La atom inserted into amorphous Si4O5N2, charge state +2, ground-state site in each structural model, averaged over models by r2SCAN (remark: this method missed its lab check; a learned potential made the glass; charge or spin leaves the guest in some cells) => d_min(La–X), X = any neighbouring atom 2.31 angstrom
an extra La atom in amorphous MgAl2O4, charge +1, mean over cells' lowest sites by r2SCAN (remark: this method missed its lab check; a learned potential made the glass; charge or spin leaves the guest in some cells) => d_min(La–X), X = any neighbouring atom 2.33 angstrom
excess La atom dissolved in porous OSG (SiCOH) at two methyl groups per three Si, charge state 0, ground-state site in each structural model, averaged over models by r2SCAN (remark: this method missed its lab check; the glass is a bond-switching model) => d_min(La–X), X = any neighbouring atom 2.19 angstrom